{"compound": "WMo3S4Se4", "space_group": "P3m1, no. 156", "system": "neutral missing Se atom (site 1 of 4), periodic cell with 36 atoms", "method": "PBE+D3(BJ)", "mean outward shift of the defect site's first shell of neighbours [Å]": -0.032, "largest shift of a host atom [Å]": 0.033}
{"compound": "SiC", "space_group": "P63/mmc", "system": "neutral C vacancy, 36-atom cell", "method": "DFT (PBEsol)", "mean outward shift of the defect site's first shell of neighbours [Å]": 0.058, "largest shift of a host atom [Å]": 0.061}
{"compound": "Ta2WMoN4", "space_group": "P-6m2, no. 187", "system": "neutral missing Mo atom, periodic cell with 32 atoms", "method": "DFT (PBE)", "mean outward shift of the defect site's first shell of neighbours [Å]": 0.046, "largest shift of a host atom [Å]": 0.220}
{"compound": "PtMoTe4", "space_group": "P-6m2, no. 187", "system": "neutral missing Te atom (next to 3 Mo), periodic cell with 24 atoms", "method": "rev-vdW-DF2", "mean outward shift of the defect site's first shell of neighbours [Å]": -0.003, "largest shift of a host atom [Å]": 0.053}
{"compound": "zinc-blende AlP", "space_group": "F-43m", "system": "neutral Al vacancy, 54-atom cell", "method": "DFT (PBEsol)", "mean outward shift of the defect site's first shell of neighbours [Å]": -0.062, "largest shift of a host atom [Å]": 0.062}
{"compound": "Ti2CoNiSi2", "space_group": "Pmn21, no. 31", "system": "neutral Ni-on-Ti antisite (site 2 of 2), periodic cell with 24 atoms", "method": "DFT (PBE)", "mean outward shift of the defect site's first shell of neighbours [Å]": -0.022, "largest shift of a host atom [Å]": 0.082}
{"compound": "SnSi5Ge6", "space_group": "Pm, no. 6", "system": "neutral Si-on-Ge antisite (site 6 of 6), periodic cell with 24 atoms", "method": "r2SCAN meta-GGA", "mean outward shift of the defect site's first shell of neighbours [Å]": -0.029, "largest shift of a host atom [Å]": 0.032}
{"compound": "TiNbCo4", "space_group": "F-43m, no. 216", "system": "neutral Ti-on-Nb antisite, periodic cell with 24 atoms", "method": "DFT-LDA", "mean outward shift of the defect site's first shell of neighbours [Å]": -0.011, "largest shift of a host atom [Å]": 0.031}
{"compound": "HfPtBi", "space_group": "I4mm, no. 107", "system": "neutral Hf-on-Bi antisite, periodic cell with 27 atoms", "method": "DFT (PBE)", "mean outward shift of the defect site's first shell of neighbours [Å]": -0.090, "largest shift of a host atom [Å]": 0.204}
{"compound": "RuIr", "space_group": "P-6m2", "system": "neutral Ir vacancy, 36-atom cell", "method": "DFT (PBEsol)", "mean outward shift of the defect site's first shell of neighbours [Å]": -0.038, "largest shift of a host atom [Å]": 0.051}
{"compound": "WZ AlAs", "system": "neutral Al-on-As antisite, periodic cell with 72 atoms", "method": "r2SCAN meta-GGA", "mean outward shift of the defect site's first shell of neighbours [Å]": 0.102, "largest shift of a host atom [Å]": 0.123}
{"compound": "AlNbCo6", "space_group": "P4/mmm", "system": "neutral Al vacancy, 32-atom cell", "method": "DFT-LDA", "mean outward shift of the defect site's first shell of neighbours [Å]": -0.072, "largest shift of a host atom [Å]": 0.081}
{"compound": "ScRuP", "space_group": "P-62m", "system": "neutral Ru vacancy, 27-atom cell", "method": "DFT (PBE)", "mean outward shift of the defect site's first shell of neighbours [Å]": -0.014, "largest shift of a host atom [Å]": 0.069}
{"compound": "TaNb3AsP3", "space_group": "Cm, no. 8", "system": "neutral missing P atom (site 3 of 3), periodic cell with 24 atoms", "method": "r2SCAN meta-GGA", "mean outward shift of the defect site's first shell of neighbours [Å]": 0.024, "largest shift of a host atom [Å]": 0.051}
{"compound": "D022-TiGa3", "system": "neutral Ti-on-Ga antisite (site 2 of 2), periodic cell with 36 atoms", "method": "DFT (PBEsol)", "mean outward shift of the defect site's first shell of neighbours [Å]": -0.005, "largest shift of a host atom [Å]": 0.094}
{"compound": "HfZrSi2O8", "space_group": "I-4m2, no. 119", "system": "neutral missing Si atom (site 1 of 2), periodic cell with 36 atoms", "method": "DFT (PBE)", "mean outward shift of the defect site's first shell of neighbours [Å]": 0.076, "largest shift of a host atom [Å]": 0.108}